Q: What does scalar-relativistic r2SCAN give for the sulfur–scandium neutral-atom pair in isolation (lowest electronic state identified)?
A: The highest occupied orbital energy (0.15 Å apart) is -6.24 eV, the highest occupied orbital energy (0.2 Å apart) is -5.36 eV, the highest occupied orbital energy (0.25 Å apart) is -4.14 eV, the highest occupied orbital energy (0.3 Å apart) is -3.51 eV, the highest occupied orbital energy (0.35 Å apart) is -3.16 eV and the highest occupied orbital energy (0.4 Å apart) is -1.99 eV.

Task: estimate the LAK on r2SCAN geometries result for an O atom (bonded to 4 Zn; 3.17 Å from the defect) at interstitial H (charge -1; as a hydroxyl; nearest metals Zn at 2.4 Å, Zn at 2.4 Å, Zn at 2.6 Å, Zn at 2.6 Å and Zn at 3.3 Å) in Ga-Zn-O in the amorphous phase (Ga:Zn at. ratio 1:5) (remark: such values missed their lab check; a learned potential made the glass; it may ionize in a larger cell; metals trap two of the electrons, and in HSE06 such forms are almost never as stable as charge +1; includes a lasting rearrangement of the glass).
Answer: quadrupole coupling C_Q of ¹⁷O 2.76 MHz

Q: What does PBEsol on rescaled r2SCAN geometries give for a free-standing 3 nm thick (100) film of Mo (Im-3m) (19 atomic layers) (remark: not checked against measurements)?
A: The excess energy over the bulk crystal (0 K) is 0.230 eV/atom and the excess energy per nominal surface area (0 K) is 3.57 J/m².

Q: What does r2SCAN+rVV10 on rescaled rev-vdW-DF2 geometries give for P in place of one Ru atom in the top plane of the Al/Ru-terminated RuAl(110) surface (remark: the same calculation in rev-vdW-DF2 missed its lab check on pure metals; the slab may have a lower magnetic state)?
A: The substitution energy (P taken from gaseous PH3 minus 3/2 H2, Ru returned to solid Ru) is -0.98 eV and the segregation energy (from the like site 4.2 Å deep, negative if this site is favored) is -1.88 eV.

Task: estimate the HSE06 on r2SCAN+rVV10 geometries result for the 180° domain wall on (10-10) in wurtzite BeO (the zigzag inversion boundary IDB*, at +2% biaxial strain across the polar axis) (remark: not checked against measurements; small changes of the gap are unreliable).
Answer: computed band gap (of a single domain, on the supercell's k-mesh) 9.21 eV, computed band gap (with the walls, on the supercell's k-mesh) 9.12 eV, valence band edge relative to a single domain's 0.06 eV and conduction band edge relative to a single domain's -0.03 eV

Q: What does r2SCAN give for the bound vacancy–bromine pair in hexagonal elemental ruthenium (P63/mmc) (Br coordinated by 12 Ru, vacancy formation energy included, Br referenced to gas-phase Br2) (remark: not checked against measurements)?
A: The solution energy (without zero-point energy) is 4.07 eV and the solution energy (with zero-point energy) is 4.08 eV.

Task: estimate the ωB97X-D3(BJ) result for the vapor-phase conversion of MoF6 and AlH(CH3)2 into MoHF5 and Al(CH3)2F by exchange of ligands.
Answer: reaction entropy at 298 K and 1 bar 25.7 J/(mol K) and zero-point contribution to the reaction enthalpy 7.0 kJ/mol

Q: What does transition-state theory with Eckart tunneling on PBE0-D3(BJ)//ωB97X-D3(BJ) give for the gas-phase silylation Co(acac)2 + SiH4 → Co(SiH3)(acac) + Hacac (Hacac: acetylacetone (enol), acac: acetylacetonate) (remark: not checked against measurements)?
A: The log10 of the rate constant in cm³ molecule⁻¹ s⁻¹ (100 °C, high-pressure limit) is -32.0, the log10 of the rate constant in cm³ molecule⁻¹ s⁻¹ (200 °C, high-pressure limit) is -27.8, the log10 of the rate constant in cm³ molecule⁻¹ s⁻¹ (300 °C, high-pressure limit) is -25.1 and the log10 of the rate constant in cm³ molecule⁻¹ s⁻¹ (400 °C, high-pressure limit) is -23.1.